Calculations on the (101̄4) facet of rhombohedral HfZrN₂ [R3̄m, rhombohedral] with DFT-r2SCAN yield a surface energy per unit area of 1.62 J/m². Calculations on 3R-MoS2 [R3m] with r2SCAN+rVV10 yield a formation energy from the elements of -1.00 eV/atom. Experimentally, MoS2 (P63/mmc) has a formation enthalpy of -276.1 kJ/mol (single crystal, 298 K). Calculations on rhombohedral BeNiF₆ [R3̄, rhombohedral] with r2SCAN+rVV10 yield a theoretical bandgap energy of 1.73 eV. Calculations on tetragonal BaRu₆O₁₂ [P4/n, tetragonal] with DFT-r2SCAN yield a largest local moment of 0.76 μ_B, a volume magnetization μ0M of 0.00 T and an absolute spin polarisation at the Fermi level of 0.00 %. Calculations on B2 ZrRu [Pm3̄m, cubic] with DFT-r2SCAN yield a ρ of 9.22 g cm⁻³, an energy above the lowest-energy combination of other phases of -218 meV per atom, an E_coh of 6.71 eV/atom and an electronic density of states at the Fermi level N(EF) of 0.23 per eV per atom. With a search for hops corrected in HSE06 (with a learned potential, which alone relaxed some or all structures), we obtain for layered LiFeO₂ an activation energy for lithium migration by the vacancy mechanism along the most favourable path, calculated with HSE06 of 0.63 eV. With DFT-r2SCAN, we obtain for triclinic Lu₃TaO₇ [P1̄, triclinic] a ρ of 9.72 g cm⁻³, an energy above the lowest-energy combination of other phases of 8 meV per atom and an E_coh of 7.38 eV/atom. With r2SCAN+rVV10, we obtain for triclinic SbCNS₃F₆ [P1̄, triclinic] a formation energy from the elements of -1.39 eV/atom.